Q: What does PBEsol give for tetragonal ordered CsK0.5Rb0.5Te (P-4m2)?
A: The V/N is 52 A^3/atom.

Q: What does r2SCAN give for rhombohedral yttrium scandate (R32)?
A: The V/N is 13 A^3/atom.